Computed values

amorphous phase of InGaZnO₄ (270 K/ps quench), Zn atom (bonded to 4 O at 1.93 to 2.04 Å), quenched structure 5, no defects / HSE06 on r2SCAN geometries (remark: such values missed their lab check; a learned potential made the glass) / ⁶⁷Zn quadrupolar coupling constant C_Q 16.3 MHz